HISS run on AgYS2(11-20) surface in P3m1, trigonal, 6.0 Å film finished: electron affinity = 2.4 eV
PBEsol+D3 run on ordered In0.2Al0.8N(1 0 0) surface in I-4, tetragonal, 14.2 Å film finished: electron affinity = 4.9 eV